Calculated properties

DFT-r2SCAN predicts that CeYAg4In2 intermetallic in P4/mmm, #123 has a net magnetic moment of 0.14 μB per atom. DFT-PBEsol gives antifluorite Mg2Si(111) surface (3.7 Å film) an electron affinity of 2.82 eV. HISS predicts that Nb3WV2C6 in Pm has a density of states within about 0.4 eV of the Fermi level of 0.324 states/eV per atom. DFT-r2SCAN predicts that the (001) facet of AmI2 (americium iodide) in P2_1/c, #14 (7.6 Å film) (remark: doubtful: it includes the strain energy of another functional's geometry) has a surface energy of 0.29 J/m². DFT (LDA) predicts that a free-standing 2D crystal of Pd2Te2SeS in P3m1, #156 (2 layers) (remark: doubtful) has a work function of 5.95 eV. DFT-HSE06 gives KHSe3(001) surface in P-1, #2 (12.6 Å film) an ionization potential of 5.35 eV. MS0 predicts that Sc6PtSe2 (scandium platinum selenide) in P-62m, #189 has a formation energy of -1.01 eV per atom. DFT-r2SCAN predicts that irarsite (IrAsS) in P2_13, #198 has a volume of 16.4 Å³ per atom. SevenNet-l3i5 (machine-learned potential) gives the neutral copper vacancy (site 1 of 5) in NiCu5 intermetallic in Amm2, #38 (36-atom cell, Ni-rich) a formation energy of 1.03 eV. DFT-PBEsol predicts that neutral hydrogen at an interstitial site in CoPdGe4 (cobalt palladium germanide) in R-3m, #166 (24-atom cell) (remark: doubtful: it relaxed to a cell whose proportions differ from the given one's by over 8%) has a density of states within about 0.4 eV of the Fermi level of 0.368 states/eV per atom. HSE06+D3(BJ) gives TiSn4Se10 in P-3m1 a computed widest gap near the Fermi level of 0.542 eV and a computed gap between filled and empty levels of 0.542 eV. rSCAN gives silicon replacing phosphorus in ADP (H6PNO4) in I-42d, #122 (1 in 4) a net spin moment of the cell of 1 μB.